compound	system	method	remark	result
α-cristobalite SiO2(101) with 4.9 single silanols per nm²	band of the antisymmetric C-H stretch of CH3 bonded to Si (6 modes per cell) at the reacting site before the step O-SiMe3* + InMe3 → O-InMe2* + SiMe4 (earlier: SiMe3(NMe2) binds at O-H and loses NMe2 as HNMe2), 1.6 nm² cell	r2SCAN+rVV10	not checked against measurements	IR intensity per cell with the field normal to the surface 16 km/mol
clean Si(001)-2×1	band of the Si-C stretch of CH3 bonded to Si (one mode per cell) at the reacting site after the step SiH3CH3(g) → SiH2CH3* + H* (at the two atoms of one dimer (bare Si and bare Si)), 2.4 nm² cell	r2SCAN+rVV10	not checked against measurements; the product may have lower forms	IR intensity per cell with the field normal to the surface 15 km/mol
aminated monoclinic HfO₂(001) with surface densities of 3.8 bridging NH₂/nm² and 3.8 bridging OH/nm²	band of the bend of OH bonded to two Hf (the higher in wavenumber of 2 such; 3 modes per cell) at the reacting site before the step N-H* + MoO2Cl2 → N-MoO2Cl* + HCl, in-plane cell area of 1.1 nm²	PBEsol	not checked against measurements	IR intensity per cell with the field normal to the surface 1.0 km/mol
(0001) surface of β-Si₃N₄ bearing 6.0 NH₂ and 6.0 NH per square nanometer	band of the symmetric N-H stretch of weakly hydrogen-bonded NH2 bonded to Si (3 modes per cell) at the reacting site before the step N-H* + RuCp2 → N-Ru(C5H5)* + CpH, in-plane cell area of 1.5 nm²	PBEsol	not checked against measurements	IR intensity per cell with the field normal to the surface 5.7 km/mol
hydroxylated alpha-Al₂O₃ (0001) carrying 15.3 × 10¹⁴ bridging OH/cm²	band of the antisymmetric deformation of CH3 bonded to C (2 modes per cell) at the reacting site after the step O-SiMe3* + ZnEt2 → O-ZnEt* + SiMe3Et (earlier: SiMe3(NMe2) binds at O-H and loses NMe2 as HNMe2), in-plane cell area of 1.4 nm²	PBEsol	not checked against measurements; another conformer than in r2SCAN+rVV10; the product may have lower forms; rough, from few k-points	in-plane IR intensity per cell (x + y) 7.2 km/mol